- fcc Cu Σ5(210)[001] STGB (Ge on a host site at the boundary), 0.14 nm² of GB area per Ge atom, stretched perpendicular to the GB plane at 0 K, in-plane lattice parameters fixed, bicrystal of 30 sites, 3.6 Å minimum width, GBs 12 Å apart, strain measured from the undoped bicrystal length, tension taken as positive: DFT (PBEsol) (remark: not fully relaxed) normal stress at 21% strain 9.8 GPa, normal stress at 24% strain 9.6 GPa